{"formula": "CaY2Ag6", "sg": "P6/mmm", "case": "(10-10) surface, 14.0 Å film", "xc": "DFT-r2SCAN", "work function [eV]": 3.81}
{"formula": "CuGe2As3", "sg": "Imm2", "case": "(010) facet, 5.9 Å film", "xc": "DFT-HSE06", "work function [eV]": 5.07}
{"formula": "Ga6NiCo5", "sg": "Cmmm", "case": "(010) facet, 6.0 Å film", "xc": "DFT-HSE06", "remark": "doubtful", "work function [eV]": 4.62}
{"formula": "ditantalum silicide (Ta2Si)", "sg": "Pnma", "case": "(100) facet, 13.4 Å film", "xc": "DFT-PBEsol", "work function [eV]": 3.84}
{"formula": "Ni2MgH3", "sg": "Cmce", "case": "(110) facet, 8.0 Å film", "xc": "DFT-PBEsol", "work function [eV]": 4.06}
{"formula": "In6N3PAs2", "sg": "P31m", "case": "(10-10) facet, 17.3 Å film", "xc": "DFT-r2SCAN", "remark": "doubtful", "work function [eV]": 4.64}
{"formula": "Ca4Sb2N", "case": "(100) film, about 10 Å thick (on the ordered crystal's own axes)", "xc": "mBEEF", "work function [eV]": 4.17}
{"formula": "BaMgAu2Zn2", "sg": "P-3m1", "case": "(10-10) surface, 11.7 Å film", "xc": "DFT-r2SCAN", "work function [eV]": 3.96}
{"formula": "InIr2Nb2", "sg": "P4/mbm", "case": "(100) facet, 11.5 Å film", "xc": "rev-vdW-DF2", "work function [eV]": 4.48}
{"formula": "NbVO4", "sg": "I4_1/a", "case": "(001) facet, 10.1 Å film", "xc": "BEEF-vdW", "work function [eV]": 4.91}
{"formula": "CaNbO3", "sg": "Pnma", "case": "(001) surface, 10.9 Å film", "xc": "DFT-HSE06", "work function [eV]": 2.81}
{"formula": "NbSi", "sg": "P213", "case": "(001) surface, 7.5 Å film", "xc": "DFT-r2SCAN", "work function [eV]": 3.97}
{"formula": "RhAl3", "sg": "P63/mmc", "case": "(0001) surface, 15.5 Å film", "xc": "r2SCAN+rVV10", "work function [eV]": 4.05}
{"formula": "Ti2Ge", "sg": "I4/mcm", "case": "(101) facet, 7.8 Å film", "xc": "HISS", "work function [eV]": 3.59}
{"formula": "PdRh2La2", "sg": "P4/mbm", "case": "(100) facet, 3.7 Å film", "xc": "HISS", "work function [eV]": 2.69}
{"formula": "TiRhAs", "case": "(110) film, about 8 Å thick (on the ordered crystal's own axes), with Bi for the outermost As", "xc": "WC", "work function [eV]": 3.92}
{"formula": "Mo3Ti", "sg": "Immm", "case": "(010) facet, 6.6 Å film", "xc": "DFT-HSE06", "work function [eV]": 4.76}
{"formula": "CaV2Ga4", "sg": "I4/mmm", "case": "(101) surface, 12.1 Å film", "xc": "HISS", "work function [eV]": 4.77}
{"formula": "Ga2Ir4SrGe4", "case": "(001) film, about 9 Å thick (on the ordered crystal's own axes), with Pb for the outermost Ge", "xc": "optB88-vdW", "work function [eV]": 4.31}
{"formula": "PdV5", "sg": "C2/m", "case": "(100) facet, 17.7 Å film", "xc": "DFT-PBEsol", "work function [eV]": 3.99}
{"formula": "LaC8", "sg": "P6/mmm", "case": "(10-11) facet, 6.3 Å film", "xc": "DFT-r2SCAN", "work function [eV]": 1.86}
{"formula": "HfSc2Ge2", "sg": "P4/mbm", "case": "(100) facet, 10.7 Å film", "xc": "AM05", "work function [eV]": 3.06}
{"formula": "HfNiGe", "sg": "Pnma", "case": "(010) surface, 3.8 Å film", "xc": "r2SCAN+rVV10", "work function [eV]": 4.44}
{"formula": "Fe5PtPdNi3", "sg": "Amm2", "case": "(010) surface, 5.4 Å film", "xc": "DFT-PBEsol", "work function [eV]": 4.85}
{"formula": "NbY4N5", "sg": "I4", "case": "(100) facet, 11.2 Å film", "xc": "DFT-PBEsol", "work function [eV]": 2.10}
{"formula": "Ta5Mo4", "sg": "I4/mmm", "case": "(100) surface, 4.8 Å film", "xc": "DFT-r2SCAN", "work function [eV]": 3.64}
{"formula": "Cr2Ti2CN3", "sg": "R-3m", "case": "(11-20) facet, 7.4 Å film", "xc": "DFT (LDA)", "remark": "doubtful", "work function [eV]": 4.18}
{"formula": "orthorhombic NiMnGe", "sg": "Pnma", "case": "(010) facet, 3.6 Å film", "xc": "N12", "work function [eV]": 4.08}
{"formula": "rhombohedral nickel subselenide", "sg": "R32", "case": "(0001) facet, 4.7 Å film", "xc": "v2-sregTM", "work function [eV]": 5.25}
{"formula": "SnCu3", "sg": "Pm-3m", "case": "(311) facet, 10.3 Å film", "xc": "DFT-HSE06", "work function [eV]": 4.40}
{"formula": "IrV8", "sg": "I4/mmm", "case": "(110) facet, 18.8 Å film", "xc": "optPBE-vdW", "work function [eV]": 4.88}
{"formula": "InRh2Ta2", "case": "(001) film, about 8 Å thick (on the ordered crystal's own axes), with Mo for the outermost Ta", "xc": "DFT-PBEsol", "work function [eV]": 4.32}